DFT results

Calculations on Sc4HfCu [P4/mmm] with GGA-PBEsol yield a single-crystal elastic constant C33 of 108.3 GPa, a single-crystal elastic constant C44 of 46.34 GPa, a direction-averaged Drude plasma frequency of 2.890 eV, a bare in-plane plasma frequency ω_p,ab of 3.197 eV, an intraband plasma energy for polarisation parallel to the c axis of 2.151 eV and an orientationally averaged ρλ figure of merit of 13.87 10⁻¹⁶ Ω m².
Calculations on MgZnO2 [P-4m2] (uniaxially strained by -1% along [001]) with r²SCAN yield a unit-cell parameter a of 3.253 angstrom, a unit-cell parameter c of 4.457 angstrom, a ρ_calc of 4.284 g/cc, a mean nearest-neighbour (NN) spacing of 1.966 angstrom, a shortest Mg nearest-neighbour distance of 1.961 angstrom and a longest Mg bond length in the first coordination shell of 1.961 angstrom.